First-principles data

When the (11-20) face of rhombohedral TiNiBi2O6 (R3) (terminated by O over O and O, from the bulk band edges) is calculated with r2SCAN+U, the ionization potential is 5.95 eV.

We ran r2SCAN+rVV10 on the (110) face of tetragonal Cd4MgS5 (I-4) (terminated by a half layer of S over Cd, S and Cd, from the bulk band edges) and found that its ionization potential is 6.99 eV.

When the (100) surface of C8H9CoNO6 (P-1) (ending in H (out of CH) over O, H, H, O, H, HN, O, CoH, C (out of CH) and HO, from the bulk band edges) is calculated with HSE06, the ionization potential is 5.84 eV.

When the (101) face of monoclinic Mo2YCsO8 (P2/c) (terminated by O over O and 2 O, from the bulk band edges) is calculated with r2SCAN, the ionization potential is 7.81 eV.